formula & case & functional & remark & result \\
\hline
bare Ru(0001) & surface Ru atom (bonded to 9 Ru, and to O of the adsorbate; level with the adsorbate-free surface's top heavy atom; one of 5 alike) beside reacted MeSO3H (split into CH3O2S (on Ru) and OH (on Ru)), coverage 0.99 per nm² & r2SCAN ΔSCF on r2SCAN+rVV10 geometries & its lab check passed, but had no case like this; other products may be lower & binding energy Eb of the ruthenium 3d5/2 level with respect to the Fermi energy after calibration to one experimental line 279.79 eV; ΔEB(Ru 3d5/2) relative to the substrate line -0.21 eV; initial-state Ru 3d5/2 chemical shift referenced to the substrate signal -0.14 eV; final-state contribution to the Ru 3d5/2 core-level shift relative to the substrate peak -0.07 eV \\
bare RuAl(110) & surface Ru atom (bonded to H, 6 Al and 4 Ru, and to 2 C and Pt of the adsorbate; 0.5 Å above the adsorbate-free surface's top heavy atom) beside intact adsorbed Pt(MeCp)Me3, coverage 1.00 per nm² & PBEsol ΔSCF on r2SCAN+rVV10 geometries & its lab check passed, but had no case like this; partly dissociated, with a bond stretched by over 18%; its calibration, in a metal, may not carry over; at best metastable, as a reacted form is lower & binding energy Eb of the ruthenium 3d5/2 level with respect to the Fermi energy after calibration to one experimental line 279.37 eV \\